{"formula": "FeWP2", "sg": "P-6m2", "xc": "DFT (LDA)", "remark": "doubtful: the average over energy may be far from the value at the Fermi level itself, and can even change the other way", "electronic DOS in a window of about ±0.4 eV centered on the Fermi energy [states/eV per atom]": 0.610}
{"formula": "Pt4Ni3", "sg": "R3", "case": "NM calculation", "xc": "HSE12s", "electronic DOS in a window of about ±0.4 eV centered on the Fermi energy [states/eV per atom]": 0.622, "E − E(FM start) [meV per Ni atom]": 1487}
{"formula": "Hf2Sn3Te10", "sg": "P-3m1", "xc": "revTPSS", "electronic DOS in a window of about ±0.4 eV centered on the Fermi energy [states/eV per atom]": 0.375}
{"formula": "D024 TiPt3", "sg": "P63/mmc", "xc": "DFT (LDA)", "electronic DOS in a window of about ±0.4 eV centered on the Fermi energy [states/eV per atom]": 0.605}
{"formula": "ordered GeS0.25Se1.5Te0.25", "sg": "P3m1", "xc": "rVV10", "electronic DOS in a window of about ±0.4 eV centered on the Fermi energy [states/eV per atom]": 0.445}
{"formula": "Ti2NbCo6Ni3", "sg": "R3m", "case": "biaxial ε_∥ = +0.5%, (11-20) plane", "xc": "DFT (PBEsol)", "electronic DOS in a window of about ±0.4 eV centered on the Fermi energy [states/eV per atom]": 1.138, "energy relative to the unstrained structure [meV/atom]": 0.795, "average in-plane stress (σ_xx + σ_yy)/2 (tensile > 0) [GPa]": 2.175}
{"formula": "Rh3Co13", "sg": "Cmm2", "case": "biaxial ε_∥ = -1%, (010) plane", "xc": "DFT (PBEsol)", "electronic DOS in a window of about ±0.4 eV centered on the Fermi energy [states/eV per atom]": 1.159, "DOS spin polarization near E_F [%]": -22.10, "largest local spin magnetic moment μ_spin [μB]": 1.663, "average in-plane stress (σ_xx + σ_yy)/2 (tensile > 0) [GPa]": -5.163}
{"formula": "ordered Hf0.5Ti0.5Au4Zn3", "sg": "Cmmm", "case": "+1.2% uniaxial deformation along [100]", "xc": "DFT (r2SCAN)", "electronic DOS in a window of about ±0.4 eV centered on the Fermi energy [states/eV per atom]": 0.420, "energy relative to the unstrained structure [meV/atom]": 0.437, "applied uniaxial stress (σ > 0 for tension) [GPa]": 0.713}
{"formula": "ZrMn2Ga3", "sg": "P4/mmm", "xc": "DFT (r2SCAN)", "electronic DOS in a window of about ±0.4 eV centered on the Fermi energy [states/eV per atom]": 0.408, "largest local spin magnetic moment μ_spin [μB]": 2.970}
{"formula": "LaMnCoP2", "sg": "F222", "xc": "DFT (r2SCAN)", "electronic DOS in a window of about ±0.4 eV centered on the Fermi energy [states/eV per atom]": 0.636}
{"formula": "LaAg3O4", "sg": "Pm-3n", "xc": "r²SCAN+D3(BJ)", "electronic DOS in a window of about ±0.4 eV centered on the Fermi energy [states/eV per atom]": 0.334}
{"formula": "Ti6O", "sg": "P-31c", "case": "biaxial ε_∥ = +2.4%, (10-10) plane", "xc": "DFT (PBEsol)", "electronic DOS in a window of about ±0.4 eV centered on the Fermi energy [states/eV per atom]": 0.896, "energy relative to the unstrained structure [meV/atom]": 9.689, "average in-plane stress (σ_xx + σ_yy)/2 (tensile > 0) [GPa]": 4.849}
{"formula": "MnFe3Ni12", "sg": "P4/mmm", "case": "+1% uniaxial deformation along [110]", "xc": "DFT (r2SCAN)", "electronic DOS in a window of about ±0.4 eV centered on the Fermi energy [states/eV per atom]": 0.548, "DOS spin polarization near E_F [%]": -46.63, "largest local spin magnetic moment μ_spin [μB]": 3.671, "energy relative to the unstrained structure [meV/atom]": 0.964, "applied uniaxial stress (σ > 0 for tension) [GPa]": 2.728}
{"formula": "Mg2VSb3", "sg": "Cmcm", "xc": "SCAN", "electronic DOS in a window of about ±0.4 eV centered on the Fermi energy [states/eV per atom]": 0.516}
{"formula": "Nb2MoReSe8", "sg": "P3m1", "case": "-1% biaxial strain in the (0001) plane", "xc": "GFN1-xTB (tight binding)", "remark": "doubtful: it relaxed to a cell whose proportions differ from the given one's by over 8%", "electronic DOS in a window of about ±0.4 eV centered on the Fermi energy [states/eV per atom]": 0.745, "energy relative to the unstrained structure [meV/atom]": 1.277, "average in-plane stress (σ_xx + σ_yy)/2 (tensile > 0) [GPa]": -1.167}
{"formula": "Y7Ni2TeSe", "sg": "Imm2", "case": "uniaxial ε_[001] = +1%, ε_⊥ = 0", "xc": "hybrid DFT (HSE06)", "remark": "doubtful: the average over energy may be far from the value at the Fermi level itself, and can even change the other way", "electronic DOS in a window of about ±0.4 eV centered on the Fermi energy [states/eV per atom]": 0.641}